Calculated properties

An atomically thin sheet of CoI2 (on the lattice of CdI2) was studied in MS2, where its valence band maximum below the vacuum level equals 6.29 eV.
Within GGA-PBEsol, Al3InP4 [Amm2, #38] (on the lattice of GaAl3P4) is found to have a calculated E_gap of 1.13 eV.
AuFeGa2Rh4 [P4/mmm, #123] was studied in GGA-PBEsol, where its shear modulus (VRH average) equals 58.74 GPa, its E_VRH equals 161.6 GPa, its second-order elastic constant C11 equals 286.2 GPa, its second-order elastic constant C12 equals 144.1 GPa, its second-order elastic constant C13 equals 212.0 GPa and its second-order elastic constant C33 equals 250.7 GPa.
TiMnIrRu [P42/mmc] was studied in GGA-PBEsol, where its formation enthalpy equals -0.45 eV per atom.
BCr [Cmcm, #63] was studied in MS-PBEl, where its near-Fermi-level density of states (DOS, window half-width ≈ 0.2 eV) equals 0.596 states/eV per atom and its avg. Fermi velocity v_F equals 3.614 10⁵ m/s.
Within rMGGAC, Ge2N2O [Cmc21, #36] is found to have a conduction-band effective mass of 0.33 m0.
Ag2BaSe3SnTe [P1, #1] (-3% biaxial strain in the (001) plane) was studied in LDA, where its mean atomic volume equals 26.3 Å³/atom.
Within GGA-PBEsol, In2S2Se3 [Cm, #8] is found to have a calculated lowest direct bandgap of 1.598 eV.
Within r²SCAN, Au2BiIn [P4/mmm, #123] (-1.5% uniaxial strain along [100]) is found to have a unit-cell edge length c of 5.805 Å, a mass density of 12.19 g/cm³, a ⟨d_NN⟩ of 2.902 Å, a shortest Au–neighbor distance in the first coordination shell of 2.902 Å, a first-shell Au bond distance (max.) of 2.903 Å and an average Poisson strain of 0.734 %.
La4OPb2 [I4/mmm, #139] (-1.2% uniaxial strain along [100]) was studied in r²SCAN, where its near-Fermi-level density of states (DOS, window half-width ≈ 0.2 eV) equals 1.136 states/eV per atom, its energy relative to the unstrained structure equals 0.918 meV per atom and its uniaxial stress (tension positive) equals -0.998 GPa.
MoSSe3Ta [P-3m1, #164] (at 8 GPa) was studied in r2SCAN+D3(BJ), where its mean atomic volume equals 18.4 Å³/atom.
AgCl6RbRu [P312, #149] was studied in MACE-MPA-0 (machine-learned potential), where its compression modulus equals 11 GPa.
BeHg3Te4 [I-42m] was studied in GGA-PBEsol, where its formation enthalpy equals -0.18 eV per atom.
Within MACE-MPA-0 (machine-learned potential), FeNi2 [Pnma] is found to have a lowest q = 0 optical phonon frequency ν_opt (minus sign if imaginary) of 107.8 cm^-1.
Within GGA-PBEsol, LaNi4Al3 [R-3m] is found to have a near-Fermi-level density of states (DOS, window half-width ≈ 0.2 eV) of 0.594 states/eV per atom.
Within r2SCAN+rVV10, PbTi4O9 [C2] (on the lattice of PbGe4O9) is found to have a calculated E_gap of 3.14 eV.